Simulation summary

WMoTe4 in Pmmn, sheet, 2 layers
functional: DFT (r2SCAN)
electron affinity χ: 3.76 eV

tetragonal Mg2ZnO3 in I4/mmm, (001) face, 6.3-Å-thick slab
functional: DFT-LDA
electron affinity χ: 2.69 eV

rhombohedral Zn5Se2Te3 in R3m, (11-20) face, 8.4-Å-thick slab
functional: Stillinger-Weber (force field)
surface formation energy: 0.76 J m-2

γ-triphosphorus pentanitride in Imm2, germanium substituting for phosphorus (4-fold site), on 1 of 12 sublattice sites
functional: PET-OMat-S (machine-learned potential)
energy of substitution: 2.86 eV